Calculated properties

When Au₂GaSn₂ [Cmc2₁, No. 36] is calculated with DFT-r2SCAN, the Debye temperature from elastic constants is 177.1 K.